DFT results

Calculations on Sc4Cu3Au (Im-3m) with AM05 (remark: doubtful: the cell and its end members may not have kept one structure) yield an energy of mixing from ScAu and ScCu in the Pm-3m structure of 5.865 meV/atom.